First-principles data

When 3C-SiC (F-43m) is calculated with DFT-PBE, the energy relative to the P63mc phase is 0.52 meV atom⁻¹. We ran DFT (LDA) on zinc-blende ZnS (F-43m, No. 216) (remark: doubtful: it includes the strain energy of another functional's geometry) and found that its energy relative to the P63mc phase is -2.14 meV atom⁻¹.